| compound | space group | theory | absorption cross section per particle volume (C_abs/V) for a small sphere immersed in water, 400 to 700 nm [μm²/μm³] | absorption cross section per particle volume (C_abs/V) for a small sphere immersed in water, 700 to 1350 nm [μm²/μm³] |
|---|---|---|---|---|
| Ir₂Pt₃Rh₃ | Immm, #71 | DFT (r2SCAN) | 7.5 | 1.5 |
| hafnium | Fmm2, #42 | DFT (r2SCAN) | 15 | 5.2 |
| Al₂ScY | P4/mmm, #123 | DFT (r2SCAN) | 13 | 2.9 |
| InIrTi | C2/m, #12 | DFT (r2SCAN) | 13 | 6.1 |